Pb2SbNbO6 (Amm2), biaxially strained by +2.4% in the (001) plane; r2SCAN; directionally averaged hole effective mass (harmonic mean): 0.470 m₀
YTaO4 (P21), +3.38% shear strain between [001] and [010]; PBEsol; directionally averaged hole effective mass (harmonic mean): 1.934 m₀; energy relative to the unstrained structure: 3.359 meV/atom; shearing stress: 2.710 GPa
Bi2Te2Se, nanosheet; PBE+D3; directionally averaged hole effective mass (harmonic mean): 0.328 m₀
GdScO3 (P3m1); PBEsol; directionally averaged hole effective mass (harmonic mean): 0.965 m₀; max. atomic spin moment ms: 6.766 μB